First-principles data

According to SevenNet-l3i5 (machine-learned potential), YTaAg2Cu8 (R3m) has a G_VRH of 36.77 GPa, a VRH-averaged elastic modulus E of 100.8 GPa, a C11 of 188.1 GPa, a C12 of 109.6 GPa, a C13 of 99.26 GPa and a C33 of 185.2 GPa.
At the EAM (force field) level, MoWCo4 (F-43m) shows a G_VRH of 77.48 GPa, a VRH-averaged elastic modulus E of 205.3 GPa, a C11 of 276.1 GPa, a C12 of 155.2 GPa and a C44 of 91.45 GPa.
According to MACE-MPA-0 (machine-learned potential), trigonal AlB2P2As (P3m1) has a G_VRH of 50.16 GPa, a VRH-averaged elastic modulus E of 128.7 GPa, a C11 of 165.5 GPa, a C12 of 56.35 GPa, a C13 of 59.71 GPa and a C33 of 214.5 GPa.
At the GGA-PBE level, trigonal Ba3ZrHf2O9 (P-3m1) shows a G_VRH of 96.35 GPa, a VRH-averaged elastic modulus E of 239.0 GPa, a C11 of 277.9 GPa, a C12 of 87.04 GPa, a C13 of 95.00 GPa and a C33 of 269.9 GPa.
At the SevenNet-l3i5 (machine-learned potential) level, tetragonal LaCo2C2 (I4/mmm) shows a G_VRH of 46.61 GPa, a VRH-averaged elastic modulus E of 125.3 GPa, a C11 of 278.7 GPa, a C12 of 83.85 GPa, a C13 of 71.95 GPa and a C33 of 206.7 GPa.
According to LDA, Ge3Si3N8 (C2) has a G_VRH of 125.4 GPa and a VRH-averaged elastic modulus E of 320.2 GPa.
At the MACE-MPA-0 (machine-learned potential) level, orthorhombic FeCoMnNi (Pmmm) shows a G_VRH of 85.63 GPa, a VRH-averaged elastic modulus E of 215.8 GPa, a Poisson's ratio ν_H in the Hill approximation of 0.260, an aggregate compressional wave velocity V_P of 5.665 km/s, a v_t (polycrystal) of 3.226 km/s and a Debye temperature derived from elastic moduli of 472.6 K. Measurements on FeCoMnNi (Fm-3m) find a shear modulus of 77 GPa (polycrystal) and a Poisson's ratio of 0.22 (polycrystal).
According to PET-OMat-S (machine-learned potential), hexagonal Lu3Mn3Ga2Si (P-6) has a G_VRH of 45.56 GPa, a VRH-averaged elastic modulus E of 114.8 GPa, a C11 of 124.6 GPa, a C12 of 44.86 GPa, a C13 of 65.88 GPa and a C33 of 117.0 GPa.